Simulation summary

According to r²SCAN, a (0 1 0)-oriented surface of Zn₂₀Al₁₉Sb₃As₂₀S₁₈ in Cm, #8 (remark: may be polar) has a surface energy of 0.6 J/m2.
According to r²SCAN, a (1 0 5)-oriented surface of Hf₂TiN in Immm, #71 has a surface energy of 2.1 J/m2.
According to r²SCAN, a (1 0 1)-oriented surface of Sc₅O₇ in C2/m, #12 has a surface energy of 1.3 J/m2.
At the r²SCAN level, a (0 1 0)-oriented surface of CdAl₁₂Sn₅O₂₄ in P1, #1 shows a surface energy of 0.9 J/m2.
At the r²SCAN level, a (1 1 0)-oriented surface of Ba₅Pt₂Ga₂O₅ in P4/mmm, #123 shows a surface energy of 0.6 J/m2.
According to r²SCAN, a (21̄1̄3)-oriented surface of Mg₂ScSbO₆ in R3̄, #148 has a surface energy of 1.5 J/m2.
According to r²SCAN, a (2 1 1)-oriented surface of SrLaAlTiO₆ in P4bm, #100 has a surface energy of 1.5 J/m2.
According to r²SCAN, a (0001)-oriented surface of K₂W₄O₁₃ (dipotassium tetratungstate) in P3̄, #147 has a surface energy of 0.6 J/m2.